## pyrite-type N₂Pd
hybrid DFT (HSE06) results
calculated min. direct gap: 0.511 eV

## hexagonal S₄WZr in P-6m2
vdW-DF-cx results
density of states within about 0.2 eV of the Fermi energy: 0.281 states/eV per atom

## monoclinic AgZn₄ in C2/m
PET-MAD-S 1.6 (machine-learned potential) results
V/N: 14.8 A^3/atom

## Ta3Ga in Pmmn
PET-OMAD-S (machine-learned potential) results
formation energy from the elements: -0.05 eV atom⁻¹

## hexagonal B₂BaRh₃ in P6/mmm, -1% equibiaxial strain in (0001)
DFT-PBEsol results
calculated band gap: 0.00 eV

## MgZnGe2As4 in Pc
PET-OMat-S (machine-learned potential) results
V/N: 24.6 A^3/atom

## orthorhombic CuKO in Cmcm
N12 results
CBM effective mass: 1.52 mₑ

## trigonal BCuTi in P-3m1
r2SCAN+rVV10 results
formation energy from the elements: -0.46 eV atom⁻¹

## hexagonal ReSTe in P-6m2
DFT (LDA) results
calculated band gap: 0.00 eV

## ScZrTi2Sb2 in I4mm
LDA (VWN) results
density of states within about 0.2 eV of the Fermi energy: 0.877 states/eV per atom

## CdZnSeTe in P3m1, -4.5% biaxial strain in the (0001) plane, other dimensions held
Stillinger-Weber (force field) results
lowest zone-center optical phonon frequency (negative if imaginary): 42.68 cm-1

## Hf2TiS6 in C2/m
rVV10 results
V/N: 21.7 A^3/atom